Compound, Case, Method, Remark, Result
reaction Ru(C2H5)Cp(CO)2* → Ru(C2H5)Cp(CO)* + CO* on Ru(0001) precovered with 1.3 (Cp) per nm², A = 1.59 nm², r²SCAN+rVV10//rev-vdW-DF2, the same calculation in rev-vdW-DF2 missed its lab check on clean surfaces' barriers, "ETS − EIS, with the adsorbed reactant as initial state 0.08 eV; transition-state energy referenced to the vapor-phase reactant -3.15 eV; ΔΔE_TS (covered − clean, each vs. gas phase) 0.02 eV"
MoH(CO)3* dissociation into MoH(CO)2* and CO* on Mo(110), -, RPBE//rev-vdW-DF2, -, "ETS − EIS, with the adsorbed reactant as initial state 0.15 eV"